Calculated properties

Formula, Symmetry, Method, Energy of formation [eV/atom]
Al3N6Pm8, #11, r²SCAN, -1.30
HgScIO6, P-31c, r2SCAN+rVV10, -1.36
SrMgB2O5, P1, r²SCAN, -2.91
BaCuP, P63/mmc, r²SCAN, -0.89
Ag20Bi3F32Pd, #121, r²SCAN, -1.47
La3Ir2Zn, Pnma, r²SCAN, -0.66
Cu9O10, #2, r2SCAN+U+rVV10, -0.72
elpasolite Br6Cs2NaSc, -, r2SCAN+rVV10, -2.04